DFT results

DFT-r2SCAN predicts that an O atom (bonded to 3 Ga and 1 Zn; to 2 Ga and 2 Zn without the defect; 3.73 Å from the defect) at interstitial H (charge -1; as a hydroxyl; nearest metals Ga at 2.3 Å, Ga at 2.4 Å, Ga at 2.6 Å, Ga at 2.7 Å and Zn at 3.1 Å) in amorphous oxide of Ga and Zn in the atomic ratio 5:1 (remark: not checked against measurements; a learned potential made the glass; metals trap two of the electrons; without the cell's charged background, about 0.2 eV higher per unit of positive charge; with the core hole its sign may differ) has an initial-state ΔBE(O 1s) vs. the O mean in the defect-free film of -0.12 eV and an initial-state contribution to the O 1s binding energy shift, referenced to the same atom with no defect present of 0.34 eV. DFT-r2SCAN predicts that an O atom (bonded to 1 In, 1 Ga and 1 Zn; 3.24 Å from the defect) at an O vacancy (charge 0; the missing O was bonded to 1 Ga and 3 Zn; nearest metals Ga at 1.6 Å, Zn at 1.7 Å, Zn at 1.9 Å, Zn at 2.4 Å and Zn at 3.4 Å) in amorphous In-Ga-Zn oxide (In:Ga:Zn = 2:1:3) (remark: not checked against measurements; a learned potential made the glass; with the core hole its sign may differ) has an initial-state ΔBE(O 1s) vs. the O mean in the defect-free film of 0.01 eV and an initial-state contribution to the O 1s binding energy shift, referenced to the same atom with no defect present of -0.09 eV.